MoCrTe6 [Fm-3m, #225] by RPBE (remark: doubtful: it includes the strain energy of another functional's geometry) → enthalpy of formation 0.37 eV/atom
Ti2VS4Se2 [P3m1] by LDA (remark: doubtful: it includes the strain energy of another functional's geometry) → enthalpy of formation -1.20 eV/atom
Ba4SrO5 [I4/mmm, #139] by GGA-PBE → enthalpy of formation -2.51 eV/atom
Hf2Zr2C3N [R-3m] by GGA-PBE (remark: doubtful: it includes the strain energy of another functional's geometry) → enthalpy of formation -1.20 eV/atom
AgAl [P-6m2, #187] by PW91 (remark: doubtful: it includes the strain energy of another functional's geometry) → enthalpy of formation -0.04 eV/atom
Sc2YInN4 [Pmm2, #25] by PW91 → enthalpy of formation -1.32 eV/atom
TlBiSSe [C2/m, #12] by AM05 → enthalpy of formation -0.46 eV/atom
PbSiCSn [P3m1, #156] by RPBE → enthalpy of formation 0.69 eV/atom
PbSiGe2 [P3m1, #156] by GGA-PBE → enthalpy of formation 0.24 eV/atom
Al2PAs [P-4m2, #115] by AM05 → enthalpy of formation -0.46 eV/atom
NaNbO3 [P4mm] by SevenNet-0 (machine-learned potential) → enthalpy of formation -2.44 eV/atom [lab value: NaNbO3 (Pbcm): formation enthalpy -1315.9 kJ/mol (298 K)]
BaMgGa4 [Pmmm, #47] by GGA-PBEsol (remark: doubtful: it includes the strain energy of another functional's geometry) → enthalpy of formation -0.23 eV/atom
TiVS4 [P-3m1] by GGA-PBE (remark: doubtful: it includes the strain energy of another functional's geometry) → enthalpy of formation -1.14 eV/atom
NaLaHf2O6 [Amm2, #38], Amm2 symmetry before relaxation by GGA-PBEsol (remark: doubtful: it includes the strain energy of another functional's geometry) → enthalpy of formation -3.36 eV/atom
V2Ag9Al3 [P-3m1, #164] by GGA-PBE → enthalpy of formation 0.18 eV/atom
AlB5Sb6 [P-6m2, #187] by LDA (remark: doubtful: it includes the strain energy of another functional's geometry) → enthalpy of formation 0.99 eV/atom
K2Cr2Ga2O7 [P-3m1, #164] by PBE+U → enthalpy of formation -1.93 eV/atom
diaspore-type ScHO2 by GGA-PBEsol (remark: doubtful: it includes the strain energy of another functional's geometry) → enthalpy of formation -2.69 eV/atom [lab value: ScHO2 (orthorhombic): formation enthalpy -1093.3 kJ/mol, or -2.8328 eV/atom (298 K)]
Rb2V8O17 [C2/m, #12] by PBE+U → enthalpy of formation -2.44 eV/atom
RbS4I [F-43m] by MACE-MPA-0 (machine-learned potential) → enthalpy of formation 0.29 eV/atom
PbHgSSe [Pmm2, #25] by GGA-PBEsol → enthalpy of formation -0.22 eV/atom
SnGe2Si [Cm], Cm order with 50% unlike pairs by revTPSS (remark: doubtful: it includes the strain energy of another functional's geometry) → enthalpy of formation 0.08 eV/atom
EuPt2In6Al [I4/mmm, #139] by PBE+U → enthalpy of formation -0.41 eV/atom
WGeO4 [Cmmm, #65] by GGA-PBE (remark: doubtful: it includes the strain energy of another functional's geometry) → enthalpy of formation -1.67 eV/atom
ScGe2SbS5 [P3m1, #156] by r²SCAN (remark: doubtful: it includes the strain energy of another functional's geometry) → enthalpy of formation -0.74 eV/atom
MgZnAs2O7 [C2, #5], C2 site ordering, fraction of unlike pairs = 33% by SevenNet-0+D3(BJ) (machine-learned potential) → enthalpy of formation -1.64 eV/atom
IrCu [R-3m, #166] by revPBE → enthalpy of formation 0.11 eV/atom
CdHgSeTe [R3m] by GGA-PBEsol → enthalpy of formation -0.28 eV/atom
AlNbC2 [P6_3mc, #186] by PET-OMat-S (machine-learned potential) → enthalpy of formation 0.08 eV/atom
AuHgSn8 [C222, #21] by AM05 → enthalpy of formation -0.09 eV/atom
PbPd2O3 [Cmmm] by LDA → enthalpy of formation -0.71 eV/atom
NaThCuS3 [Cmcm, #63] by SevenNet-0 (machine-learned potential) → enthalpy of formation -1.40 eV/atom